DFT-r2SCAN run on low-density a-InGaZnO4 model with ρ = 5.24 g·cm⁻³, In atom (bonded to 4 O; 3.07 Å from the defect) at interstitial H (charge +1; as a hydroxyl; nearest metals Ga at 2.5 Å, Ga at 2.6 Å, Zn at 2.6 Å, In at 2.7 Å and Ga at 2.9 Å) (remark: not checked against measurements; a learned potential made the glass; without the cell's charged background, about 0.2 eV higher per unit of positive charge; with the core hole its sign may differ) finished: initial-state In 1s core-level shift (CLS) from the mean In binding energy in the defect-free film = 0.13 eV, In 1s BE shift (initial state only, same atom, defective minus pristine) = -0.04 eV